Simulation summary

At the ωB97M-V/SMD//B3LYP-D4 with no outer waters level, the aqueous species VO₂(H₂O)₄⁺ (distorted octahedral coordination, spin singlet) shows a WBI(V–O_oxo) of 1.93, a minimum V–water Wiberg bond order of 0.18 and a highest Wiberg bond index (WBI) between V and a coordinated water molecule of 0.34.

According to r2SCAN with semicore states, an O atom (bonded to 4 In at 2.08 to 2.40 Å) in amorphous In-Ga-O with In:Ga = 2:1 (pristine structure from quench run 2) (remark: such values missed their lab check; a learned potential made the glass) has a ¹⁷O quadrupole coupling constant (C_Q) of 2.42 MHz.

According to r2SCAN, an O atom (bonded to 1 In, 1 Ga and 1 Zn; 3.22 Å from the defect) at an O vacancy (charge +2; the missing O was bonded to 1 In, 2 Ga and 1 Zn; nearest metals Ga at 2.4 Å, Zn at 2.5 Å, In at 2.5 Å, Ga at 2.8 Å and Ga at 3.6 Å) in non-crystalline In–Ga–Zn oxide with [In]:[Ga]:[Zn] = 1:2:1 (remark: not checked against measurements; a learned potential made the glass; without the cell's charged background, about 0.2 eV higher per unit of positive charge; with the core hole its sign may differ) has an initial-state O 1s core-level binding energy shift relative to the O average in the defect-free film of -0.21 eV and an O 1s binding energy shift in the initial-state approximation, relative to the same atom without the defect of 0.24 eV.

According to PBEsol, B2 RhTi (remark: not checked against measurements; the lattice has imaginary phonons at 295 K in one or more functionals) has a combined area of the spin-up and spin-down Fermi surfaces of 58.2 Å⁻², a v_F (Fermi-surface average) of 4.14 ×10⁵ m/s and a Fermi-level DOS per atom of 1.39 states/(eV atom).

According to r2SCAN-D4//ωB97X-D3(BJ), the gas-phase electron-impact dissociative ionization AlH₃(CO) + e⁻ → H⁺ + AlH₂(CO) + 2e⁻ (remark: not checked against measurements) has a thermodynamic threshold energy at 0 K of 16.50 eV.

At the PBEsol level, Ag adatom on Ag(1 ML)/W(110), pseudomorphic (remark: the same calculation in r2SCAN+rVV10 missed its lab check on metal adatoms; the clean slab's structure differs between functionals; the added element's arrangement is assumed) shows an E_b of the adatom relative to the free atom (negative = bound) of -2.598 eV.

According to r2SCAN on HSE06 geometries, the Cu-C pair (Cuᵢ–C_Si) in low quartz (silicon dioxide) (charge 0, spin 1/2, about C2 symmetry, nucleus: Cu with 2 O at 1.78 Å and 1 C at 1.91 Å, part of the defect and with the most spin) (remark: not checked against measurements) has a ⁶³Cu quadrupole coupling constant C_Q of -34.6 MHz.

According to optB88-vdW//rev-vdW-DF2, the reaction Rh(acac)(cod)(g) + 1/18 (CH3)3CNH2(g) → Rh(s) + 25/18 CH3CCH(g) + CH2CO(g) + 3 C2H4(g) + 1/18 HCN(g) + CO(g) (acac: acetylacetonate, cod: 1,5-cyclooctadiene) (remark: this method missed its lab check, putting depositions too far uphill) has a ΔE_elec of reaction of 6.68 eV, a free energy of reaction, ΔG_r, at 200 °C and a partial pressure of 1 bar for each gas of 1.50 eV, a free energy of reaction, ΔG_r, at 300 °C and a partial pressure of 1 bar for each gas of 0.54 eV and a free energy of reaction, ΔG_r, at 400 °C and a partial pressure of 1 bar for each gas of -0.41 eV.

According to PBEsol ΔSCF on r2SCAN+rVV10 geometries, a Cl atom (bonded to Zr, and to Hf of the surface; one of 2 alike) of intact adsorbed ZrCl4 on bare monoclinic HfO2(-111) (coverage 0.76 per nm²) (remark: its lab check passed, but had no case like this; partly dissociated, with a bond stretched by over 18%) has a Cl 2p3/2 binding energy (referenced to the vacuum level of the adsorbate-free surface, calibrated to one measured line) of 203.78 eV.

According to RPBE//r2SCAN+rVV10, the removal of one surface atom as AlF3(g) on AlN(10-10), with one F on each top Al and one H on each top N, after replacing 4.3 N per nm² by 3 F each (periodic surface cell, 0.93 nm² in area) (remark: not checked against measurements; a rebuilt layer, which a real surface needn't reach; an upper bound) has a removal energy at the easiest site found, with any ligands taken from the surface of 1.46 eV.

According to DD-PBE0, an O vacancy in amorphous In-Ga-Zn oxide (In:Ga:Zn = 2:1:1) (171-atom sample no. 7, Fermi level at the conduction band minimum, against ½O2) (remark: a learned potential made the glass; not checked against measurements) has a min. E_f over sites (charge state +2) of 2.37 eV and a min. E_f over sites (charge state 0) of 2.22 eV.

According to detailed balance with unit sticking on optB88-vdW//rev-vdW-DF2, C₂H₆ adsorbed on the Hf/N termination of HfN(100) (remark: the same calculation in rev-vdW-DF2 missed its lab check on binding energies; the program warned about an electronic state) has a desorption rate constant at 200 °C, log10(k/s⁻¹) of 11.2, a desorption rate constant at 300 °C, log10(k/s⁻¹) of 11.7 and a desorption rate constant at 400 °C, log10(k/s⁻¹) of 12.0.

At the rev-vdW-DF2//r2SCAN+rVV10 level, the reaction O-H* + Hf(NMe2)4 → O-Hf(NMe2)3* + HNMe2 (Hf(NMe2)4 = tetrakis(dimethylamido)hafnium) at a full inhibitor layer of butanethiol (bound by BuSH + OH* → C4H9S* + H2O; 3.0 per nm²), less one molecule per cell, on hydroxylated m-ZrO₂(-111) surface (4.5 bridging OH/nm²) (1.33 nm² of surface per supercell) (remark: not checked against measurements; the separated products may be too high) shows a reaction energy to the fully separated products, referenced to the separated reactants of -0.58 eV.

At the harmonic transition-state theory on optB88-vdW//rev-vdW-DF2 level, the reaction Al(C2H5)(Cp)* → Al(Cp)* + C2H5* on Al-terminated RuAl(100) (remark: the same calculation in rev-vdW-DF2 missed its lab check on barriers) shows a log10 of the forward rate constant in s⁻¹ at 200 °C of 7.3, a log10 of the forward rate constant in s⁻¹ at 300 °C of 8.6, a log10 of the forward rate constant in s⁻¹ at 400 °C of 9.5 and a log10 of the reverse rate constant in s⁻¹ at 300 °C, per site at unit coverages of 10.0.

According to a collision-limit estimate on CCSD(T)//PBE0-D3(BJ), the gas-phase reaction Zn(CH2tBu)Cl → ZnCl + CH2tBu (remark: not checked against measurements) has a log₁₀ of the upper-bound high-pressure-limit rate coefficient in s⁻¹ at 200 °C of -16.4, a log₁₀ of the upper-bound high-pressure-limit rate coefficient in s⁻¹ at 300 °C of -10.2 and a log₁₀ of the upper-bound high-pressure-limit rate coefficient in s⁻¹ at 400 °C of -5.8.

At the CCSD(T)//PBE0-D3(BJ) level, the gas-phase reaction CF4 → CF3 + F shows a bond dissociation enthalpy at 298 K of 540.4 kJ/mol.